First-principles data

[r²SCAN] monoclinic HfO2 (P21/c), (Sn_Hf–S_O) defect complex, charge +4, at a 3-fold site of O, C1 symmetry, local vibrational mode: the highest of 2, mainly a stretch of O-S: modal KE fraction (O neighbour, 1.54 Å from defect S) = 0.66, fraction of the mode's kinetic energy localized on the defect's S atom = 0.30
[r²SCAN] amorphous In-Zn oxide (In:Zn = 2:1), Zn atom (bonded to 4 O; 3.79 Å from the defect) at an O vacancy holding two H (charge 0; as two H on metals; the missing O was bonded to 1 In and 2 Zn; nearest metals Zn at 2.0 Å, In at 2.1 Å, Zn at 2.3 Å, In at 3.4 Å and In at 3.4 Å) (remark: such values missed their lab check; a learned potential made the glass; the sign means little, as η is near 1): ⁶⁷Zn quadrupole coupling C_Q (eQV_zz/h) = -13.2 MHz, asymmetry ηQ of the quadrupole coupling tensor = 0.95
[LDA on PBEsol geometries] NiSi2 (Fm-3m), randomly placed F atoms on Si sites, 12.1 per 100 lattice sites, or 18% of the Si sites (remark: the lattice partly rebuilt itself on relaxing; not fully relaxed): N(EF) = 0.27 states/(eV atom)
[r²SCAN] a Si vacancy near the interface of SiO2 on Si0.75Ge0.25(110) strained to Si, 6.7 Å into the Si0.75Ge0.25 from interface 1, at a site bonded to 2 Ge + 2 Si (remark: one site in one model; the same calculation in HSE06 missed its lab check): effective electron correlation energy, U_eff, of the defect in charge state +1 = 0.10 eV, effective electron correlation energy, U_eff, of the defect in charge state 0 = 0.68 eV, effective electron correlation energy, U_eff, of the defect in charge state -1 = 0.31 eV, effective electron correlation energy, U_eff, of the defect in charge state -2 = 0.40 eV, effective electron correlation energy, U_eff, of the defect in charge state -3 = 0.23 eV
[PBEsol] bare W(110), band of the antisymmetric Si-C stretch of CH3 bonded to Si and W (one mode per cell) at the reacting site after the step SiMe3(NMe2) → SiMe3* + NMe2*, 1.1 nm² cell (remark: the product may have lower forms): mean bond distance of the stretching bonds = 1.918 angstrom
[r2SCAN with HSE06 band edges] PbZrO3 (Pbam), Re on Pb's site, on the 4h site with 8 O neighbours at a mean 2.73 Å (remark: such peaks were too low in GaN): free-to-bound emission peak (radiative hole capture, initial q = +2) = 0.79 eV
[r²SCAN] CuPd (Pm-3m), in tension along [111], other stresses relaxed (remark: past the first instability in r2SCAN): transverse strain along [1-10] at 10% tensile strain = -2.5 %, transverse strain along [1-10] at 12.5% tensile strain = -3.1 %, transverse strain along [1-10] at 15% tensile strain = -3.6 %, transverse strain along [1-10] at 17.5% tensile strain = -4.2 %, transverse strain along [1-10] at 20% tensile strain = -4.8 %, transverse strain along [1-10] at 22.5% tensile strain = -5.4 %
[RPBE-D3(0) on r2SCAN+rVV10 geometries] single Se atom on free-standing graphene with a six-atom, one-ring hole whose 6 edge atoms are each terminated by one H (remark: barely checked against measurements): adsorption energy at the most favorable site (isolated-atom reference, positive if exothermic) = 0.94 eV
[r2SCAN on r2SCAN+rVV10 geometries] Ge(100)-(2×1):H,OH with one of each on every dimer and all OH along the same edge of the row, surface O atom (bonded to H and Ge, and to Hf of the adsorbate; level with the adsorbate-free surface's top heavy atom; one of 2 alike) beside intact adsorbed HfCl4, coverage 0.78 per nm² (remark: at best metastable, as a reacted form is lower): ground-state Bader charge of O = -1.29 e, Bader charge on O in the core-hole state, including the charge of the hole = -0.82 e, highest minus lowest initial-state O 1s core-level shift (CLS) among like atoms = 0.11 eV
[r2SCAN+rVV10] orthorhombic Sb2Se3, Cr_i (remark: a lower state may be missing): m_loc(Cr), q = -1, PAW-sphere projection = 2.98 μB, m_loc(Cr), q = -3, PAW-sphere projection = 3.04 μB
[r2SCAN+rVV10//rev-vdW-DF2] reaction C2H2* → 2 CH* on Si/Ti-terminated C54-TiSi2(131) (axes a < b < c) (remark: not checked against measurements): ΔE_rxn (species adsorbed separately) = -0.25 eV
[r²SCAN] amorphous ternary oxide containing gallium and zinc in a mole ratio of 2 to 1, O atom (bonded to 2 Ga and 1 Zn; 3.06 Å from the defect) at interstitial H (charge -1; as a hydroxyl; nearest metals Ga at 2.5 Å, Zn at 2.6 Å, Ga at 2.7 Å, Zn at 2.7 Å and Zn at 2.9 Å) (remark: not checked against measurements; a learned potential made the glass; metals trap two of the electrons; includes a lasting rearrangement of the glass; without the cell's charged background, about 0.2 eV higher per unit of positive charge; with the core hole its sign may differ): O 1s BE shift (initial state only) vs. mean O BE of the defect-free film = -0.73 eV, O 1s binding energy shift in the initial-state approximation, relative to the same atom without the defect = -0.24 eV
[rev-vdW-DF2] AlH3(N(CH3)3) adsorbed on Al-terminated RuAl(100) precovered with 13.0 F per nm², 1.07 nm² cell (remark: the layer rearranges into a higher form than its reference, and a lower one may exist; an adsorbed state may be short-lived): net Bader charge of the adsorbate = 0.41 e, change in surface work function after adsorption = -2.96 eV, highest-frequency harmonic mode of the adsorbate = 3056 1/cm
[r2SCAN on r2SCAN+rVV10 geometries] amorphous SiO2 surface with OH at an areal density of 4.1 nm⁻², intact adsorbed Hf(OEt)4, coverage 0.34 per nm² (remark: one small patch, and a learned potential made the glass; the surface is metastable, as it has a lower form; at best metastable, as a reacted form is lower): vacuum level with the adsorbate relative to that of the adsorbate-free surface = -0.21 eV
[r2SCAN on r2SCAN+rVV10 geometries] Mo(110) (clean surface), C atom (bonded to H and 2 C, and to Mo of the surface) of intact adsorbed RuCp2, coverage 0.89 per nm² (remark: partly dissociated, with a bond stretched by over 18%): ground-state Bader charge of C = -0.22 e, Bader charge on C in the core-hole state, including the charge of the hole = -1.23 e, Bader electrons gained by the adsorbate upon core-hole creation (overestimates the charge transfer) = 0.90
[RPBE] H at the Σ5 (210)[001] symmetric tilt grain boundary in fcc Al, 1.12 solute atoms per nm² (remark: the same calculation in r2SCAN missed its lab check): lowest segregation energy E_seg,min with respect to the most stable solute site in bulk Al (negative if bound) = -0.29 eV
[LAK on r2SCAN geometries] amorphous ternary oxide containing indium and gallium in a mole ratio of 1 to 5, O atom (bonded to 3 Ga at 1.81 to 1.98 Å), defect-free, quenched sample 6 (remark: such values missed their lab check; a learned potential made the glass): ¹⁷O quadrupolar coupling constant C_Q = 4.46 MHz
[G0W0@ωB97X-D3(BJ)//ωB97X-D3(BJ)] gaseous GeMe3(NHMe), name: trimethyl(methylamino)germane (remark: not checked against measurements): binding energy of the occupied level numbered 10 from the HOMO, degenerate sets counted once = 21.3 eV, binding energy of the occupied level numbered 11 from the HOMO, degenerate sets counted once = 22.0 eV, binding energy of the occupied level numbered 12 from the HOMO, degenerate sets counted once = 22.9 eV, binding energy of the occupied level numbered 13 from the HOMO, degenerate sets counted once = 26.7 eV
[r2SCAN with HSE06 band edges] InAlP2 (P-4m2), La_In, in the growth that favours it most, with chemical potentials relative to the elements of -2.87 eV for La and 0 eV for In (remark: the defect may not keep this charge in a larger cell; not checked against measurements): E_f(q = +2, EF = E_VBM) = 3.15 eV, E_f(q = +1, EF = E_VBM) = 2.60 eV
[r²SCAN] GaSb (F-43m), under a constant hydrostatic pressure of 4 GPa, in shear on (111) along [11-2], other stresses relaxed, stress and strain counted from the hydrostatic state: enthalpy change on shearing to 21% strain at constant pressure = 83.5 meV per atom, enthalpy change on shearing to 24.5% strain at constant pressure = 105.8 meV per atom, enthalpy change on shearing to 26.3% strain at constant pressure = 117.7 meV per atom, enthalpy change on shearing to 28% strain at constant pressure = 128.5 meV per atom, enthalpy change on shearing to 29.8% strain at constant pressure = 139.8 meV per atom, enthalpy change on shearing to 31.5% strain at constant pressure = 150.9 meV per atom
[ωB97M-V/SMD//B3LYP-D4] intermediate IM2 in the Ge-Si bond-breaking reaction of OH⁻(aq) with the SiGe model cluster Ge(SiH3)(OH)2-SiH3, 6 further explicit waters, etchant at 1 mol/L, associative path; at this point: with the bond broken and a new group on the center: IAO partial charge of the central Ge = 1.30 e, leaving-silicon IAO charge = -0.28 e
[r2SCAN+rVV10] Hf0.5Zr0.5O2:Ba (Pca2₁, 6.25% cation-site substitution, 3.12% of O sites vacant for charge balance), clamped to the polar phase's (111) plane at -2% biaxial strain, in its own lowest orientation, one quasi-random Hf15Zr15Ba2O62 cell: ECN(Ba) = 6.8, average first-shell bond length of Ba = 2.591 angstrom, ECN(Hf) = 6.6, average first-shell bond length of Hf = 2.112 angstrom, ECN(Zr) = 6.4, average first-shell bond length of Zr = 2.125 angstrom
[HSE06] rutile GeO2 (P42/mnm), As on Ge's site next to interstitial H, charge +1, spin 1/2, about C1 symmetry, nucleus: O with 2 Ge at 1.87 to 1.90 Å and 1 As at 1.97 Å, 1.97 Å from the atom with the most spin (remark: this charge is never the stable one): Fermi contact hyperfine coupling a_iso of ¹⁷O = -110 MHz, ¹⁷O anisotropic hfi parameter (A∥ − a)/2 = -13.4 MHz, electric quadrupole interaction constant eQV_zz/h of O-17 = 8.09 MHz, asymmetry of the EFG tensor = 0.21, Voronoi spin population of the atom = 0.085 electrons, spin-up minus spin-down s occupation in the atom's PAW sphere = 0.012 electrons
[HSE06] N vacancy with added OH near the interface of Si3N4 on the polar faces of GaN, 1.2 Å into the amorphous Si3N4 from interface 1, the Ga face, (0001), of GaN against Si3N4 (remark: one site in one model; the passivant doesn't stay bonded at the defect; this method missed its lab check): trap energy ET − EV for the +2/0 transition, with respect to the GaN valence band = 2.35 eV
[ωB97M-V//ωB97X-D3(BJ)] the gas-phase protolysis Rh(EtCp)(CO)2 + CH3CH2OH → Rh(CH3CH2O)(CO)2 + EtCpH, EtCpH: 1-ethylcyclopentadiene: transmission coefficient κ (Eckart tunneling, highest TS, 100 °C) = 1, transmission coefficient κ (Eckart tunneling, highest TS, 200 °C) = 1, transmission coefficient κ (Eckart tunneling, highest TS, 300 °C) = 1, transmission coefficient κ (Eckart tunneling, highest TS, 400 °C) = 1
[r2SCAN+rVV10] hydroxylated alpha-phase Al2O3 (0001) with 15.3 × 10¹⁴ bridging OH groups per cm², C atom (bonded to 3 H and N; one of 3 alike) of intact adsorbed AlH3(NMe3), coverage 0.73 per nm²: length of the shortest carbon–hydrogen bond = 1.09 angstrom, C-H bond length (max) = 1.10 angstrom, C-N bond distance = 1.47 angstrom, height above the topmost non-hydrogen atom of the adsorbate-free surface = 4.8 angstrom
[r²SCAN] In-Ga-Zn oxide (amorphous, 4:1:1 metal atomic ratio), Ga atom (bonded to 5 O; 3.37 Å from the defect) at interstitial H (charge -1; as H on metal; nearest metals Zn at 1.8 Å, In at 1.8 Å, Zn at 3.2 Å, Ga at 3.4 Å and Ga at 3.7 Å) (remark: such values missed their lab check; a learned potential made the glass; usually not the lowest form at this charge; includes a lasting rearrangement of the glass): gallium-71 quadrupolar coupling C_Q = -20.7 MHz, asymmetry ηQ of the quadrupole coupling tensor = 0.83
[RPBE//rev-vdW-DF2] SiBr2I* → SiBr2* + I* on the Mo/Si-terminated (110) surface of tetragonal MoSi2 (remark: further bonds break past the saddle): transition-state energy relative to the adsorbed reactant = 0.15 eV
[r2SCAN with semicore states] amorphous ternary oxide containing gallium and zinc in a mole ratio of 1 to 1, O atom (bonded to 2 Ga and 1 Zn at 1.85 to 1.95 Å) (the lower in coupling of 2 such), defect-free, quenched sample 8 (remark: such values missed their lab check; a learned potential made the glass): ¹⁷O quadrupolar coupling constant C_Q = 4.92 MHz
[rev-vdW-DF2 on r2SCAN+rVV10 geometries] one Na adatom on freestanding intact graphene with the in-plane lattice expanded by 2% biaxially (remark: not checked against measurements): permeation barrier across the sheet, referenced to the landing site = 12.81 eV
[transition-state theory on rev-vdW-DF2//r2SCAN+rVV10] β phase of the c(4×4) reconstruction of clean AlAs(001), reaction HCl(g) → Cl* + H* (dissociative adsorption) at the two atoms of one dimer (bare As and bare As), the dimer is the middle one of its block, 1.28 nm² cell (remark: r2SCAN+rVV10 missed its lab check on barriers): log10(r/s⁻¹) per free site from the gas at 1 Torr and 400 °C = -1.4, log10(r/s⁻¹) per free site from the gas at 1 Torr and 550 °C = -0.5, log10(r/s⁻¹) per free site from the gas at 1 Torr and 700 °C = 0.1
[r2SCAN+rVV10] amorphous Si2N2O terminated with 1.7 NH2, 3.4 OH and 3.4 NH groups per nm², etch step (*NH)2(*O)SiF + HF(g) + H2O(g) → (*NH)2SiF2 + *OH + H2O(g) (HF breaking the Si-O back bond, with H2O as the proton's relay), at the Si that starts bonded to F at 1.59, O at 1.64, N at 1.69 and N at 1.71 Å, whose 1.64 Å bond breaks, 1.18 nm² cell (remark: not checked against measurements; a proton is already shared or passed in the adsorbed state; one patch of a glass that a learned potential made; one site of one small amorphous model; the surface is metastable, as it has a lower form): energy of co-adsorption of both molecules prior to reaction (exothermic negative) = -1.68 eV